Task: estimate the RPBE//rev-vdW-DF2 result for the elementary step CH$_{3}$* + O* → CH$_{2}$* + OH* on Rh(100) (remark: not checked against measurements).
Answer: reaction energy with each species adsorbed separately -0.21 eV

Q: What does RPBE//rev-vdW-DF2 give for the reaction cyclo[C(CHCH)CCCHCH]* → CHCHCCHCHCC* on Al-terminated NiAl(100) (remark: not checked against measurements)?
A: The reaction energy with each species adsorbed separately is 0.67 eV.

Q: What does r2SCAN+rVV10 give for the ligand transfer F* + HCOOH → HCOO* + HF, which hands HCOO to a top Al atom (originally bonded to 2 O and 2 F) on amorphous Al$_{2}$O$_{3}$ with 7.2×10¹⁴ F atoms/cm² (1.11 nm² cell) (remark: not checked against measurements; one patch of a glass that a learned potential made; the ligand ends on another atom; the surface is metastable, as it has a lower form)?
A: The reaction energy from the deepest bound state found to the separated products is 1.30 eV.

Task: estimate the optB88-vdW//rev-vdW-DF2 result for H elimination from adsorbed cyclo[CH$_{2}$CH$_{2}$CH$_{2}$CH$_{2}$CHCH] to cyclo[CH$_{2}$CH$_{2}$CH$_{2}$CHCHCH]* and H* on the tetragonal MoSi$_{2}$(110) surface terminated by both Mo and Si (remark: not checked against measurements).
Answer: reaction energy with each species adsorbed separately 0.38 eV

Task: estimate the optB88-vdW//rev-vdW-DF2 result for the reaction Al(C$_{2}$H$_{5}$)(dmap)* → Al(C$_{2}$H$_{5}$)* + dmap* on Al-terminated Ni$_{2}$Al$_{3}$(10$\bar{1}$1) (dmap: 1-dimethylamino-2-propoxide) (remark: this method puts whole depositions too far uphill).
Answer: reaction energy with each species adsorbed separately -0.14 eV

Task: estimate the HSE06-D3(BJ)//r2SCAN+rVV10 with a ωB97M-V cluster correction result for the etch step (*Si)(*SiH)2Si• + SF4(g) → (*Si)(*SiH)2SiF + SF3(g) (the dangling bond taking F from SF4) on hydrogen-terminated silicon (110) with one Si-H bond per top-layer atom (1.25 nm² cell) (remark: not checked against measurements; its electronic state is in doubt).
Answer: ΔE (separated reactants → adsorbed products) -1.91 eV

Task: estimate the r2SCAN+rVV10 result for the ligand transfer O* + CCl4 → O-CCl3* + Cl*, which hands Cl to a top Y atom (originally bonded to 5 O) on bare bixbyite Y$_{2}$O$_{3}$(111) surface (1.94 nm² cell) (remark: not checked against measurements; the ligand ends on another atom).
Answer: energy of the product relative to the separated reactants -4.30 eV

Task: estimate the r2SCAN+rVV10//rev-vdW-DF2 result for HI(ads) → H(ads) + I(ads) over Ru(0001) at 9.8 nm⁻² CO precoverage (1.02 nm² cell) (remark: not checked against measurements).
Answer: reaction energy with each species adsorbed separately -1.83 eV

Task: estimate the rev-vdW-DF2//r2SCAN+rVV10 result for the etch step (*Si)2SiCl2 + H(g) → (*Si)SiHCl2 + *Si• (H• breaking the Si-Si back bond; once the site has reacted with 1 Cl2) on Cl-terminated Si$_{0.5}$Ge$_{0.5}$(100)-(2×1) with one Cl per dimer atom (at a site with one Si that starts bonded to Cl at 2.04, Cl at 2.06, Si at 2.33 and Si at 2.33 Å, whose 2.33 Å bond breaks, 1.22 nm² cell) (remark: not checked against measurements; includes the strain of a crowded layer; one random arrangement of the alloy).
Answer: energy change on forming the product from the separated reactants -2.00 eV

Q: What does rev-vdW-DF2 give for Me-amd formation from HMe-amd* with H left on the surface (HMe-amd* → Me-amd* + H*) on Al/Ru-terminated RuAl(110) (HMe-amd: N,N'-dimethylacetamidine, Me-amd: N,N'-dimethylacetamidinate) (remark: not checked against measurements)?
A: The reaction energy with each species adsorbed separately is -0.33 eV.

Q: What does rev-vdW-DF2 give for the reaction WO(C6H6)* → W(C6H6)* + O* on W(110) (remark: this method puts whole depositions too far uphill; an adsorbate's ring lies on the surface, and has nearly left its metal)?
A: The reaction energy with each species adsorbed separately is 0.04 eV.

Task: estimate the HSE06-D3(BJ)//r2SCAN+rVV10 result for the ligand transfer F* + AlCl(CH3)2 → Cl* + AlF(CH3)2, which hands Cl to a top In atom (originally bonded to 6 F; already with 1 Cl in place of as many F) on (01$\bar{1}$2)-oriented InF$_{3}$ surface (1.17 nm² cell) (remark: not checked against measurements; other bonds change too).
Answer: net reaction energy including product desorption, relative to the separated reactants -0.23 eV, ΔE$_{rxn}$ (separated reactants → adsorbed products, before desorption) -2.49 eV and ΔE$_{des}$ of the gaseous product 2.26 eV

Q: What does r2SCAN+rVV10 give for the reaction O-Zr(NEtMe)3* + OH → O-Zr(NEtMe)2(NMeCHMe)* + H2O (hydrogen abstraction by a radical; following O-H* + Zr(NEtMe)4 → O-Zr(NEtMe)3* + HNEtMe; the grafted Zr is bonded to one O and one OH of the surface) on (101)-oriented alpha-cristobalite SiO$_{2}$ with a silanol number of 4.9 OH/nm2 (all single silanols) (1.63 nm² cell) (remark: not checked against measurements)?
A: The energy of the separated products relative to the separated reactants is -1.37 eV.

Task: estimate the optB88-vdW//rev-vdW-DF2 result for adsorbed CH$_{3}$CO → adsorbed CH$_{3}$C + adsorbed O on η2-CuAl(001) with Al/Cu termination, lattice axes labelled so that b < c < a (remark: not checked against measurements).
Answer: reaction energy with each species adsorbed separately -0.53 eV

Q: What does optB88-vdW//rev-vdW-DF2 give for the elementary step SiHI$_{2}$* → SiHI* + I* on RuSi(110) (CsCl structure, Ru/Si termination) precovered with 14.4 Si nm⁻² (0.97 nm² cell) (remark: not checked against measurements; the surface itself rearranges)?
A: The reaction energy with each species adsorbed separately is -0.25 eV.

Task: estimate the optB88-vdW//rev-vdW-DF2 result for the reaction Hf(NH)I4* → HfI4* + NH* on Hf/N-terminated HfN(100) (remark: this method puts whole depositions too far uphill).
Answer: reaction energy with each species adsorbed separately 0.77 eV